Calculated properties

Formula  Case  Theory  Remark  Dipolar hyperfine constant T(¹⁸³W) (A∥ = A_iso + 2T) [MHz]
baddeleyite-type HfO2  W_{Hf}-Si_{Hf} complex, charge 0, spin 1, about C1 symmetry, nucleus: W with 7 O at 2.03 to 2.36 Å, part of the defect and with the most spin  DD-PBE0 on HSE06 geometries  transition-metal guests' couplings missed their lab check; the orbital term is left out, and may be large; the isotropic part lacks core polarization  12.8